First-principles data

a search for surface states (r2SCAN) run on pyrochlore yttrium dititanate, face: (1 1 0), atoms: as cut finished: calculated part of the gap that surface states fill = 3.28 eV
r2SCAN run on LuTiSb (space group I4/mmm) finished: largest atomic moment = 1.24 μB, magnetisation = 0.00 T, size of the spin polarisation at Fermi level = 0.00 %, lead of parallel spins over the best other order = -46 meV per magnetic atom
r2SCAN run on Dy13Tl2 (space group P-1) (remark: 4f moments left out; the magnetic order is undecided) finished: magnetic moment = 0.00 μB per atom
r2SCAN run on rock-salt LaP (space group Fm-3m), (100) surface finished: surface energy = 0.66 J/m²
r2SCAN+rVV10 run on AgHg2AlSe4 (space group I-4), neutral Hg vacancy, Hg-rich finished: formation energy = 1.63 eV
a hydrogen-like model (on r2SCAN+rVV10's band mass) run on Cd5TeSe4 (space group P3m1), interstitial Ag (remark: a hydrogen-like estimate) finished: defect's donor level, below the conduction-band bottom = 0.02 eV, defect's deepest level, from the nearer band edge = 0.02 eV
HSE06 run on BiInS2 (space group P4/nmm) finished: magnetic moment = 0.00 μB per atom
HSE06 run on MgZn4Se5 (space group P3m1) finished: calculated least direct gap = 2.52 eV